Calculated properties

crystal & space group & case & experiment & method & remark & result \\
\hline
La2Pt3AgGe4 & C222 & Zn substituting for Ge (site 3 of 3), 1 in 12 & - & SevenNet-l3i5 (machine-learned potential) & - & substitution energy 0.47 eV \\
Cl$_{6}$KLaNa$_{2}$ & #146 & neutral lanthanum-on-sodium antisite (site 1 of 2), 30-atom cell, μ$_{i}$ = μ$_{i}$(pure element) & - & MACE-MPA-0 (machine-learned potential) & - & formation energy 0.77 eV \\
gadolinia & #206 & cadmium-on-gadolinium substitution (site 2 of 2), site fraction 1/16 & undoped Gd2O3 (bixbyite, Ia-3): band gap 5.3 eV & HISS & - & calculated widest gap near the Fermi level 4.950 eV; net spin moment of the cell 104 μB; largest spin moment on one atom 6.923 μB \\
O$_{2}$Zr$_{3}$ & #167 & - & - & SevenNet-l3i5 (machine-learned potential) & - & lowest optical phonon at the zone centre (negative if imaginary) 104.7 cm⁻¹ \\
Se$_{6}$VZr$_{2}$ & #148 & 2D slab, 2-layer slab & - & HSE06+D3(BJ) & doubtful & electron affinity 5.49 eV \\
Bi$_{2}$Cs$_{4}$O$_{5}$ & #8 & - & - & hybrid DFT (HSE06) & doubtful: two programs disagree under PBEsol & mean electron effective mass 1.24 electron masses \\
S$_{4}$TaW & #160 & - & - & DFT (LDA) & - & density of states within about 0.4 eV of the Fermi level 0.348 states/eV per atom \\
Ga$_{2}$Se$_{2}$SrTe$_{2}$ & #66 & antimony-on-selenium substitution, site fraction 1/8 & - & hybrid DFT (HSE06) & doubtful: it includes the strain energy of another functional's geometry & substitution energy 2.28 eV \\
spinel CdIn2O4 & Fd-3m & - & - & DFT (PBEsol) & - & shear modulus (Hill average) 45.42 GPa; Young's modulus (Hill average) 123.1 GPa; elastic constant C11 180.7 GPa; elastic constant C12 121.4 GPa; elastic constant C44 60.45 GPa; Poisson's ratio (Hill average) 0.355 \\
Au$_{3}$Cu & #139 & (100)-oriented surface, 7.9 Å thick film & - & hybrid DFT (HSE06) & doubtful: it includes the strain energy of another functional's geometry & surface energy 1.09 J/m² \\
L12 Fe$_{3}$Ga & - & silver-on-gallium substitution, site fraction 1/8 & - & PBEsol+DMFT & - & largest lasting moment of a d shell in the paramagnet 1.851 μB; largest instantaneous moment of a d shell 2.370 μB \\
MgPt$_{2}$Sc$_{2}$ & #127 & (100)-oriented surface, 14.9 Å thick film & - & hybrid DFT (HSE06) & doubtful & density of states within about 0.2 eV of the Fermi level 0.525 states/eV per atom \\